Calculated properties

HSE06 ΔSCF on r²SCAN+rVV10 geometries gives a surface Al atom (bonded to 4 O and F, and to O of the adsorbate; 1.9 Å below the adsorbate-free surface's top heavy atom) beside intact adsorbed CO2 on amorphous Al₂O₃ with 7.2 F atoms/nm² (coverage 0.90 per nm²) (remark: its lab check passed, but had no case like this; one small patch, and a learned potential made the glass; the surface is metastable, as it has a lower form) an Al 2p3/2 CLS relative to the substrate component of 0.94 eV.